When LaYAl2O6 (R32) (-3% biaxial strain in the (10-10) plane) is calculated with MACE-MPA-0 (machine-learned potential) (remark: doubtful: the cells may differ in a second way, such as a distortion that only some of them made, so their differences needn't come from the stated change), the total energy per atom referenced to zero strain is 25.34 meV/atom. When MoZrN2 (Pnnm) is calculated with PET-MAD-S 1.6 (machine-learned potential) (remark: without LO-TO splitting), the top zone-centre optical mode is 582 cm-1. We ran GGA-PBEsol on AuSbTe2O8 (P2) (on the lattice of AuSbW2O8) and found that its mean nearest-neighbour distance is 1.989 Å and its average Te-site bond length (6 nearest neighbors) is 1.993 Å. When CoPd2Ni (P4/mmm) (+3% biaxial strain in the (110) plane, other dimensions held) is calculated with LDA, the DOS within ~0.2 eV of EF is 1.732 states/eV per atom, the spin polarization around the Fermi energy is -80.17 % and the highest spin magnetic moment among all atomic sites is 1.988 μ_B. We ran PBE+D3(BJ) on Hf2S2TeSe (P3m1) and found that its volume per atom is 23.9 Å3/atom. When RuNi (P4/mmm) is calculated with GGA-PBEsol, the formation energy from the elements is 0.16 eV per atom. When Cu2ZnSnSe4 (I-42m) (-1% uniaxial strain along [001]) is calculated with LDA, the total energy per atom referenced to zero strain is 0.334 meV/atom and the uniaxial stress (+ tensile, − compressive) is -0.479 GPa. We ran vdW-DF-cx on Y2Al2BN5 (R3m) and found that its directionally averaged hole effective mass (harmonic mean) is 4.553 m_0. When a two-dimensional structure of SiSSe (on the lattice of GeSSe) is calculated with GGA-PBE (remark: without LO-TO splitting), the top zone-centre optical mode is 481 cm-1. We ran r2SCAN+D3(BJ) on Pt2TeSe3 (P2/m) (+1% biaxial strain in the (001) plane) and found that its total energy per atom referenced to zero strain is 2.229 meV/atom and its average in-plane stress (tensile positive) is 1.619 GPa. When B2 MgSc is calculated with r²SCAN, the DOS within ~0.2 eV of EF is 1.070 states/eV per atom and the Fermi velocity averaged over the Fermi surface is 3.714 10⁵ m/s. We ran PW91 on TiSi (Cmmm) (+1.12% shear strain between [010] and [001]) and found that its calculated band-gap energy is 0.00 eV. When unstrained TiSi (Pnma) is measured, the band gap is 0 eV (metallic, no gap). We ran MACE-MPA-0 (machine-learned potential) on AuZnAl (F-43m) and found that its volume per atom is 18.7 Å3/atom. When Ni2GeSi (Pmn2_1) (+2% biaxial strain in the (010) plane) is calculated with GGA-PBE, the cell parameter a is 3.471 Å, the b is 5.229 Å, the unit cell dimension c is 5.847 Å, the crystal density is 6.827 g/cm3, the mean nearest-neighbour distance is 2.329 Å and the shortest Ge–neighbor distance in the first coordination shell is 2.366 Å. We ran TPSS on a sheet of As4Se4BrClI2 (remark: doubtful: the k-points may have missed a band edge, or a crossing of bands) and found that its average electron effective mass is 0.44 m_0. We ran PBE+D3(BJ) on Sb2Te3 (R-3m) (+0.5% biaxial strain in the (0001) plane) and found that its εzz (z normal to the (0001) plane) is -0.496 %.